{"formula": "atomic Ru adsorbed on Ru(0001) precovered with 7.9 SiF per nm²", "case": "1.02 nm² cell", "xc": "rev-vdW-DF2", "remark": "the layer has a lower arrangement that the search missed; the search may have missed a lower arrangement of the layer", "shortest adsorbate-surface Ru-Ru bond length [Å]": 2.38}